Computed values

According to LAK on r2SCAN geometries, a Ga atom (bonded to 4 O at 1.81 to 1.89 Å) in amorphous oxide with a metal composition of In:Ga:Zn = 1:4:1 (quenched structure 4, no defects) (remark: such values missed their lab check; a learned potential made the glass) has a gallium-71 quadrupolar coupling C_Q of 18.2 MHz.